We ran r²SCAN on Y4Pd3Pt (Pm) (remark: metallic, and in good metals electrons carry most of the heat) and found that its ratio of bulk modulus to shear modulus is 3.18, its longitudinal acoustic velocity is 4.06 km/s, its v$_t$ is 1.91 km/s, its v$_m$ is 2.15 km/s, its T$_{Debye}$ is 228 K and its minimum lattice contribution to the thermal conductivity is 0.56 W/mK.